Calculated properties

With ωB97M-V//r2SCAN+rVV10 with a CCSD(T) cluster correction, we obtain for the reaction O-H* + O-Sn(NMe2)3* → (O)2Sn(NMe2)2* + HNMe2 (later ligand exchange; following O-H* + Sn(NMe2)4 → O-Sn(NMe2)3* + HNMe2; the grafted Sn is bonded to one O of the surface) on OH-covered a-SiO2 with 4.1 OH nm⁻² (1.45 nm² slab cell) (remark: r2SCAN+rVV10 missed its lab check on barriers; one patch of a glass that a learned potential made) an energy barrier of 0.51 eV, a ΔE‡_rev (adsorbed products) of 0.97 eV and an energetic span δE, max(E_j − E_i) with state j after state i, desorption included of 0.91 eV.

Calculations on the reaction Cl* + H* → HCl(g) (recombinative desorption) at the two atoms of one dimer (Si-Cl and Si-H) on otherwise H-saturated Si(001)-2×1 with in-plane strain ε∥ = +1.5% (2.44 nm² slab cell) with rev-vdW-DF2//r2SCAN+rVV10 (remark: r2SCAN+rVV10 missed its lab check on barriers; a bare dimer is flat rather than buckled in some state; no saddle was found; on this stretched face a flat dimer may be lower) yield an energy barrier of 2.81 eV.